Calculated properties

With r2SCAN, we obtain for ZrNbN (P4/nmm) an elastic stiffness c33 of 394.3 GPa, an elastic stiffness c44 of 103.5 GPa, an isotropic Poisson ratio (VRH) of 0.281, an aggregate compressional wave velocity V_P of 6.799 km/s, a v_t (polycrystal) of 3.753 km/s and a Debye temperature derived from elastic moduli of 511.1 K.
With rVV10, we obtain for C₈H₁₈N₂O₄ (C2/m) (at 1.5 GPa) a wavenumber of the lowest-lying optical phonon at the Brillouin zone centre (negative if imaginary) of -107.1 cm⁻¹.
With LDA, we obtain for C₁₀H₁₄O₄Pd (P1̄) a computed electronic band gap of 1.96 eV.
With r2SCAN, we obtain for Cu3AuAg2Zn8 (Pm) (at 5 GPa) (remark: doubtful: the cells may differ in a second way, such as a distortion that only some of them made, so their differences needn't come from the stated change) a mass density of 9.788 g/cm^3, a ⟨d_NN⟩ of 2.592 angstrom, a d_min(Zn–first shell) of 2.548 angstrom, a longest Zn–neighbour distance in the first coordination sphere of 2.852 angstrom and a volume change of -8.486 %.
With HSE06, we obtain for Ca2AlNS2 (Cmc21) a computed lowest direct band-gap energy E_dir of 4.378 eV and a hole effective mass (harmonic mean over directions) of 1.645 mₑ.
With HSE06, we obtain for Zn2Cd3S3Te2 (R3m) a computed lowest direct band-gap energy E_dir of 0.743 eV.
Calculations on KInCl₃ (R3̄) with r2SCAN yield a lattice constant a of 7.799 angstrom, a c-axis length of 17.77 angstrom, a mass density of 2.771 g/cm^3 and a ⟨d_NN⟩ of 2.717 angstrom.
With HSEsol, we obtain for HfPt2Se6 (C2/m) a computed electronic band gap of 0.98 eV.
Calculations on Nb₄P₅ (I4/m) (+1% biaxial strain in the (001) plane, other dimensions held) with r2SCAN yield a ⟨d_NN⟩ of 2.501 angstrom, a d_min(Nb–first shell) of 2.499 angstrom and a longest Nb–neighbour distance in the first coordination sphere of 2.650 angstrom.
Calculations on InGaAlN₃ (Pmm2) (Pmm2 order with 20% unlike pairs) with MACE-MPA-0 (machine-learned potential) yield an energy measured from that of the Pmm2 ordering with an unlike-pair fraction of 60% of 4.621 meV/atom.
With AM05, we obtain for Ca₃GeO₅ (P4̄3m) a hole effective mass (harmonic mean over directions) of 2.027 mₑ.
Calculations on Fe₂P₂O₇ (C2/m) (+1% uniaxial strain along [010]) with HSE06 (remark: doubtful: this method may have relaxed the cell to another structure than the given one) yield a computed electronic band gap of 1.27 eV.